DFT results

Q: What does DFT-r2SCAN give for a (010)-oriented HfNiP surface in Pnma, #62 (5.5 Å film)?
A: The mean nearest-neighbor separation is 2.379 Å, the slab thickness d between the centres of the outermost atoms is 3.809 Å and the separation of the closest pair of atoms is 2.180 Å.